DFT results

single adatom of Mo on the Ru(0001) substrate capped with one pseudomorphic Au layer
functional: RPBE
remark: the same calculation in r2SCAN+rVV10 missed its lab check on metal adatoms; the added element's arrangement is assumed
adsorption energy relative to the free atom (negative = bound): -1.778 eV

Cl adatom on Ta(110)
functional: r²SCAN+rVV10
remark: not checked against measurements
adsorption energy relative to the free atom (negative = bound): -5.113 eV

isolated H adatom on single-layer WSe2
functional: PBEsol
remark: not checked against measurements
adsorption energy relative to the free atom (negative = bound): -1.012 eV

single Co adatom on Cu(100) with 0.25 ML In substituted into the top layer
functional: PBEsol
remark: the same calculation in r2SCAN+rVV10 missed its lab check on metal adatoms; the adatom is metastable, as it's lower once it enters or rearranges the surface; the added element's arrangement is assumed
adsorption energy relative to the free atom (negative = bound): -3.542 eV

In adatom on Mo(110)
functional: RPBE
remark: the same calculation in r2SCAN+rVV10 missed its lab check on metal adatoms
adsorption energy relative to the free atom (negative = bound): -2.558 eV

single Cu adatom on Co(0001) with 0.25 ML Mn substituted into the top layer
functional: r²SCAN+rVV10
remark: this method missed its lab check on metal adatoms; the added element's arrangement is assumed
adsorption energy relative to the free atom (negative = bound): -3.740 eV

single Pt adatom on Pt(111) under 1.5% biaxial compressive strain
functional: PBEsol
remark: the same calculation in r2SCAN+rVV10 missed its lab check on metal adatoms
adsorption energy relative to the free atom (negative = bound): -4.877 eV

a single Ru adatom on W(110) with Bi in a quarter of its top layer
functional: RPBE
remark: the same calculation in r2SCAN+rVV10 missed its lab check on metal adatoms; the adatom is metastable, as it's lower once it enters or rearranges the surface; probably depends on the cell's size; the added element's arrangement is assumed
adsorption energy relative to the free atom (negative = bound): -5.159 eV

single W atom adsorbed on clean MgO(100)
functional: PBEsol
remark: the same calculation in r2SCAN+rVV10 missed its lab check on metal adatoms
adsorption energy relative to the free atom (negative = bound): -1.648 eV

isolated F adatom on single-layer MoS2
functional: r²SCAN+rVV10
remark: not checked against measurements
adsorption energy relative to the free atom (negative = bound): -1.388 eV

single Rh adatom atop a coherently strained Cu monolayer on Rh(111)
functional: r²SCAN+rVV10
remark: this method missed its lab check on metal adatoms; the slab's magnetism may be an artefact; the added element's arrangement is assumed
adsorption energy relative to the free atom (negative = bound): -3.822 eV

Cu/Pt(2 ML)/Ir(111) (single adatom, pseudomorphic film)
functional: PBEsol
remark: the same calculation in r2SCAN+rVV10 missed its lab check on metal adatoms; the added element's arrangement is assumed
adsorption energy relative to the free atom (negative = bound): -3.486 eV

a single Ti adatom on Ti(0001)
functional: r²SCAN+rVV10
remark: this method missed its lab check on metal adatoms
adsorption energy relative to the free atom (negative = bound): -4.198 eV

Fe adatom on Ag(111)
functional: r²SCAN+rVV10
remark: this method missed its lab check on metal adatoms
adsorption energy relative to the free atom (negative = bound): -2.423 eV

a single Ag adatom on bare TiN(100)
functional: RPBE
remark: the same calculation in r2SCAN+rVV10 missed its lab check on metal adatoms; the program warned about an electronic state
adsorption energy relative to the free atom (negative = bound): -0.964 eV